DFT results

Crystal & Symmetry & System & Method & Result \\
\hline
trigonal ordered In0.25Al0.75P & P3m1 & - & GFN1-xTB (tight binding) & volume 22.7 Å³/atom \\
Na3TeF & Pm-3m & -0.8% biaxial strain in the (001) plane & DFT-HSE06 & calculated smallest direct gap 3.458 eV; energy relative to the unstrained cell 0.577 meV/atom; mean in-plane stress, positive in tension -0.569 GPa \\